Simulation summary

Crystal, Space group, Method, E_f [eV per atom]
La2MnGaO6, P21/c, r²SCAN+U, -3.01
Au6 Cd11 Sr2, R-3m, r2SCAN, -0.31
Cl7 Hf1 Sc1 Zr1, C2, r²SCAN+rVV10, -2.16
Sr2SiS4, Fd-3m, r²SCAN+rVV10, -1.57
Cl1 Cs2 Cu4 F11, P2/c, r2SCAN, -2.03
Ca4 Mn1 O5, R-3m, r2SCAN, -2.93
Ca1 Ir1 Zn2, Cmcm, r2SCAN, -0.39
Fe1 K1 O5 W1, P321, r²SCAN+U, -1.99